Simulation summary

Within HSE06 on r2SCAN geometries, an In atom (bonded to 6 O; to 5 O without the defect; 3.85 Å from the defect) at an O vacancy holding one H (charge -1; as H on metal; the missing O was bonded to 1 In and 2 Ga; nearest metals Ga at 1.7 Å, Ga at 1.8 Å, In at 2.5 Å, Ga at 3.4 Å and Zn at 3.4 Å) in amorphous InGaZnO4 generated with a cooling rate of 270 K/ps (remark: such values missed their lab check, which had only other elements; a learned potential made the glass; metals trap two of the electrons, and in HSE06 such forms are almost never as stable as charge +1; includes a lasting rearrangement of the glass) is found to have a QCC C_Q for In-115 of -46 MHz.